{"formula": "C", "sg": "Fd-3m", "xc": "HSEsol", "calculated electronic band gap [eV]": 5.23, "experimental value": "band gap 5.6 eV (diamond, 0 K)"}